When an ordered monolayer of the phosphonic acid C11H26NO3P (R-PO(OH)2 → RPO3H* + H*, R = 11-aminoundecyl, H* on a surface anion) on pristine α-Al2O3(0001) (surface density 3.41 molecules per nm², 2 in each cell) is calculated with rev-vdW-DF2 (remark: protons moved, so the layer isn't quite the equation's product; includes a rearrangement of the surface), the number of gauche defects in the chains is 0 per cell, the average number of bonds anchoring the adsorbate to the surface is 2 per molecule and the mean bond length between adsorbate O and surface Al is 1.79 Å. We ran rev-vdW-DF2 on an ordered monolayer of the sulfonic acid C12H26O3S (R-SO3H → RSO3* + H*, R = dodecyl, H* on a surface anion) on rutile GeO2, clean (110) surface (surface density 3.74 molecules per nm², 2 in each cell) (remark: sensitive to the slab's thickness) and found that its number of gauche defects in the chains is 0 per cell, its average number of bonds anchoring the adsorbate to the surface is 1.5 per molecule and its mean bond length between adsorbate O and surface Ge is 2.03 Å. When an ordered monolayer of the phosphonic acid C11H25O4P (R-PO(OH)2 → RPO3H* + H*, R = 11-hydroxyundecyl, H* on a surface anion) on ZrO2(-111) (monoclinic, clean surface) (surface density 4.51 molecules per nm², 2 in each cell) is calculated with rev-vdW-DF2 (remark: a proton has passed between the heads, so the equation gives their average form), the number of gauche defects in the chains is 0 per cell, the average number of bonds anchoring the adsorbate to the surface is 1.5 per molecule and the mean bond length between adsorbate O and surface Zr is 2.19 Å. We ran rev-vdW-DF2 on an ordered monolayer of the amine C8H19N (R-NH2 → RNH2*, R = octyl) on clean (100) facet of ZrN (surface density 3.82 molecules per nm², 2 in each cell) and found that its number of gauche defects in the chains is 0 per cell, its average number of bonds anchoring the adsorbate to the surface is 1 per molecule and its mean bond length between adsorbate N and surface Zr is 2.46 Å.